Compound	Case	Method	Energy of the S = 3 state relative to the S = 5 state [kJ/mol]	Energy of the broken-symmetry S = 2 state relative to the S = 5 state [kJ/mol]	Energy of the S = 4 state relative to the S = 5 state [kJ/mol]	Energy of the broken-symmetry S = 0 state relative to the S = 5 state [kJ/mol]	Energy of the S = 1 state relative to the S = 5 state [kJ/mol]	Energy of the S = 0 state relative to the S = 5 state [kJ/mol]
gaseous FeMn(acac)3(hfac)2	from the crystal with space group P-1, 2 formula units per primitive cell, an ordered model of a disordered crystal	r2SCAN on an unrelaxed geometry taken from a crystal	72	73.0	74	270.0	274	439